DFT results

tetragonal Mg3Ag2P2S (P4/mmm, #123) was studied in r2SCAN meta-GGA, where its density of states within about 0.2 eV of the Fermi level equals 0.341 states/eV per atom. orthorhombic GeTaCSn (Pmm2, #25) (on the lattice of GePbCSn) was studied in r²SCAN+rVV10, where its density of states within about 0.2 eV of the Fermi level equals 0.940 states/eV per atom and its mean Fermi velocity equals 2.669 10⁵ m/s. Within DFT-LDA, Pt2Fe3 (I4/mmm) is found to have a density of states within about 0.2 eV of the Fermi level of 1.006 states/eV per atom, a spin polarisation near the Fermi level of -9.59 % and a largest spin moment on one atom of 2.701 μB. orthorhombic ordered PdGe0.5Si0.5 (Pmc2_1, #26) (+1.8% shear strain between [001] and [100]) was studied in revPBE, where its density of states within about 0.2 eV of the Fermi level equals 0.283 states/eV per atom. PtNiSi (F-43m) was studied in revPBE, where its density of states within about 0.2 eV of the Fermi level equals 0.514 states/eV per atom and its mean Fermi velocity equals 5.584 10⁵ m/s. GdPt4In (F-43m) (+1.5% biaxial strain in the (001) plane) was studied in DFT (PBEsol), where its density of states within about 0.2 eV of the Fermi level equals 0.570 states/eV per atom, its spin polarisation near the Fermi level equals -1.58 %, its largest spin moment on one atom equals 6.914 μB, its energy relative to the unstrained cell equals 5.064 meV/atom and its mean in-plane stress, positive in tension equals 2.926 GPa. trigonal PbSiAs2 (P3m1, #156) was studied in LAK, where its density of states within about 0.2 eV of the Fermi level equals 0.306 states/eV per atom and its mean Fermi velocity equals 6.823 10⁵ m/s. Within r2SCAN meta-GGA, WReTe4 (P-6m2) (at 1.5 GPa) is found to have a density of states within about 0.2 eV of the Fermi level of 0.567 states/eV per atom. tetragonal InP (I4/mcm, #140) was studied in DFT (PBEsol), where its density of states within about 0.2 eV of the Fermi level equals 0.547 states/eV per atom. rhombohedral MnFeCo3Pt3 (R-3m, #166) (on the lattice of MnFeCo3Ni3) was studied in DFT (PBEsol) (remark: doubtful), where its density of states within about 0.2 eV of the Fermi level equals 1.088 states/eV per atom and its spin polarisation near the Fermi level equals 9.26 %. Within optB88-vdW, 1T-PdTe2 is found to have a density of states within about 0.2 eV of the Fermi level of 0.534 states/eV per atom. Within revTPSS, tetragonal CoPtAl2 (P4/mmm, #123) is found to have a density of states within about 0.2 eV of the Fermi level of 0.311 states/eV per atom, a mean Fermi velocity of 7.123 10⁵ m/s, a spin polarisation near the Fermi level of 30.72 % and a largest spin moment on one atom of 0.822 μB. trigonal CuZnAsF (P3m1, #156) (at 6 GPa) was studied in DFT (PBE), where its density of states within about 0.2 eV of the Fermi level equals 0.281 states/eV per atom and its mean Fermi velocity equals 6.306 10⁵ m/s. Within WC, trigonal WSSe (P3m1, #156) (on the lattice of GeSSe) is found to have a density of states within about 0.2 eV of the Fermi level of 0.397 states/eV per atom and a mean Fermi velocity of 2.694 10⁵ m/s. WIrO6 (P4/mmm) (-1% biaxial strain in the (100) plane) was studied in DFT-LDA, where its density of states within about 0.2 eV of the Fermi level equals 0.389 states/eV per atom. PdNiGeSi (Pmn21) was studied in revPBE, where its density of states within about 0.2 eV of the Fermi level equals 0.331 states/eV per atom. rhombohedral LiAc4HgGe2 (R-3m, #166) was studied in rev-vdW-DF2, where its density of states within about 0.2 eV of the Fermi level equals 0.985 states/eV per atom. cubic Li2AuSn (F-43m, #216) (-1.2% biaxial strain in the (111) plane) was studied in revTPSS, where its density of states within about 0.2 eV of the Fermi level equals 0.247 states/eV per atom and its mean Fermi velocity equals 10.70 10⁵ m/s. Within LDA (VWN), CoCu2Ni (Cm) (on the lattice of CoPt2Ni) is found to have a density of states within about 0.2 eV of the Fermi level of 1.130 states/eV per atom, a mean Fermi velocity of 2.277 10⁵ m/s, a spin polarisation near the Fermi level of -64.60 % and a largest spin moment on one atom of 1.736 μB. tetragonal Ba2FeTaO6 (P4/mmm, #123) (-2% biaxial strain in the (001) plane) was studied in vdW-DF-cx (remark: not the ground state), where its density of states within about 0.2 eV of the Fermi level equals 0.227 states/eV per atom, its spin polarisation near the Fermi level equals -54.27 % and its largest spin moment on one atom equals 3.343 μB. orthorhombic PtSi (Pmmn, #59) (on the lattice of NiSi) was studied in WC+SOC, where its density of states within about 0.2 eV of the Fermi level equals 0.093 states/eV per atom. Within PW91, trigonal Sc2YN3 (P-3m1, #164) is found to have a density of states within about 0.2 eV of the Fermi level of 0.019 states/eV per atom. hexagonal MoIr (P-6m2, #187) was studied in rSCAN, where its density of states within about 0.2 eV of the Fermi level equals 0.756 states/eV per atom, its mean Fermi velocity equals 5.969 10⁵ m/s and its energy relative to the P-3m1 structure equals -320.2 meV/atom. Within DFT (PBEsol), hexagonal Ti3Co3Ge2Si (P-6, #174) (+1.5% biaxial strain in the (10-10) plane, other dimensions held) is found to have a density of states within about 0.2 eV of the Fermi level of 0.779 states/eV per atom and a mean in-plane stress, positive in tension of 6.235 GPa.